{"formula": "monoclinic K2Ag2NpTe4", "sg": "#12", "xc": "r2SCAN+rVV10", "electron density of states mass [m_e]": 5.1, "effective density of conduction states at 300 K [per cm³]": 2.9e+20, "distance to the next conduction band of its spin [eV]": 0.01, "hole mass [m_e]": 0.93, "hole density of states mass [m_e]": 2.2, "effective density of valence states at 300 K [per cm³]": 8.2e+19}
{"formula": "tetragonal CuZnMnSnSe4", "sg": "#82", "xc": "r2SCAN+rVV10", "sizes of spin moments (with spin-orbit coupling, Mn) [μB]": 4.18}
{"formula": "tetragonal TaPd12Al3", "sg": "#123", "xc": "r2SCAN", "calculated band gap [eV]": 0.00}
{"formula": "rhombohedral LuPt2Cu3", "sg": "#160", "xc": "r2SCAN", "absorption of a small sphere in water (400 to 700 nm) [μm²/μm³]": 18, "absorption of a small sphere in water (700 to 1350 nm) [μm²/μm³]": 3.8}
{"formula": "tetragonal NbPt6Zn", "sg": "#123", "xc": "r2SCAN", "plasma frequency [eV]": 3.32, "rms Fermi velocity [×10⁵ m/s]": 3.60, "resistivity times mean free path [×10⁻¹⁶ Ω m²]": 18.2, "lowest plasma frequency [eV]": 3.19, "highest plasma frequency [eV]": 3.39, "resistivity times mean free path along best axis [×10⁻¹⁶ Ω m²]": 17.8}
{"formula": "hexagonal CsNiI3", "sg": "#194", "xc": "HSE06", "sizes of the largest moments within atomic spheres (Ni) [μB]": 1.56}
{"formula": "Sr3Zn2Ge4", "sg": "C2/m", "xc": "r2SCAN", "interband ε2 (0.5 eV)": 4.9, "interband ε2 (0.75 eV)": 9.9, "interband ε2 (1 eV)": 17, "interband ε2 (1.25 eV)": 16, "interband ε2 (1.5 eV)": 13, "interband ε2 (2 eV)": 15}
{"formula": "La8PdAl2", "sg": "C2/m", "xc": "r2SCAN", "plasma frequency [eV]": 2.25, "rms Fermi velocity [×10⁵ m/s]": 2.71, "resistivity times mean free path [×10⁻¹⁶ Ω m²]": 28.1, "lowest plasma frequency [eV]": 1.98, "highest plasma frequency [eV]": 2.50, "resistivity times mean free path along best axis [×10⁻¹⁶ Ω m²]": 23.8}
{"formula": "monoclinic SrPbHgO2Cl2", "sg": "#8", "xc": "r2SCAN", "nearest neighbours (Hg–O) [Å]": 2.00, "nearest neighbours (Pb–O) [Å]": 2.32, "nearest neighbours (Sr–O) [Å]": 2.48, "nearest neighbours (Sr–Cl) [Å]": 3.06, "nearest neighbours (Hg–Cl) [Å]": 3.08}
{"formula": "monoclinic Sr2NbN3", "sg": "#15", "xc": "r2SCAN", "calculated least direct gap slope with log volume [eV]": 0.35, "hydrostatic bulk modulus [GPa]": 76.9}
{"formula": "monoclinic Hf2Zr2C3", "sg": "#12", "xc": "r2SCAN", "shear modulus [GPa]": 137, "Young's modulus [GPa]": 330, "Poisson ratio": 0.20, "density [g/cm³]": 9.32, "hydrostatic bulk modulus [GPa]": 183, "universal anisotropy index": 0.05}
{"formula": "Li6HgSn", "sg": "R-3m", "xc": "r2SCAN", "interband ε2 (3 eV)": 4.5, "interband ε2 (5 eV)": 3.1}
{"formula": "monoclinic K2NaCrBr6", "sg": "#14", "xc": "r2SCAN+U+rVV10", "mean Bader charge (K) [e]": 0.85, "mean Bader charge (Na) [e]": 0.87, "mean Bader charge (Cr) [e]": 1.52, "mean Bader charge (Br) [e]": -0.68}
{"formula": "VAt2Cl", "sg": "Cmcm", "xc": "r2SCAN+rVV10", "net magnetic moment [μB per atom]": 0.50}
{"formula": "orthorhombic Ti2Pd3", "sg": "#63", "xc": "r2SCAN", "plasma frequency [eV]": 2.97, "rms Fermi velocity [×10⁵ m/s]": 2.80, "resistivity times mean free path [×10⁻¹⁶ Ω m²]": 17.3, "lowest plasma frequency [eV]": 2.65, "highest plasma frequency [eV]": 3.21, "resistivity times mean free path along best axis [×10⁻¹⁶ Ω m²]": 14.9}
{"formula": "rhombohedral Rb3Na3MnBr8", "sg": "#166", "xc": "r2SCAN+U+rVV10 shifted to the HSE06 gap", "refractive index at long wavelengths": 1.67, "electronic permittivity": 2.78, "refractive index at 589 nm": 1.69, "birefringence at long wavelengths": 0.010, "birefringence at 589 nm": 0.011, "Abbe number": 35}
{"formula": "hexagonal Sr3OsN3", "sg": "#176", "xc": "r2SCAN", "quadrupole coupling size (N) [MHz]": 0.428, "highest NQR line (N) [MHz]": 0.334}
{"formula": "trigonal Hf2TiAs3", "sg": "#164", "xc": "r2SCAN", "formation energy [eV per atom]": -1.03}
{"formula": "cubic Ti2FeRu", "sg": "#225", "xc": "r2SCAN", "unscreened plasma energy of free electrons [eV]": 4.10, "lowest plasmon [eV]": 10.57, "sunlight absorbed by an opaque piece [%]": 43, "daylight through a 10 nm film [%]": 9, "mean interband ε2 from 800 to 2500 nm": 17}
{"formula": "orthorhombic Ag3B5O9", "sg": "#19", "xc": "HSE06", "calculated least direct gap [eV]": 3.28, "calculated band gap with spin-orbit coupling [eV]": 3.22}
{"formula": "CsKLiI3", "sg": "Cmcm", "xc": "r2SCAN+rVV10", "distance to the next valence band [eV]": 0.00}
{"formula": "rhombohedral Y4TeS2", "sg": "#166", "xc": "r2SCAN+rVV10", "resistivity times mean free path along worst axis [×10⁻¹⁶ Ω m²]": 150, "spin polarisation of current [%]": 26}
{"formula": "BaCu2O3", "sg": "Cmmm", "xc": "HSE06", "calculated band gap [eV]": 2.88}
{"formula": "monoclinic Pb2(IO3)(PO4)", "sg": "#14", "xc": "r2SCAN", "r2SCAN gap without the coupling [eV]": 3.72}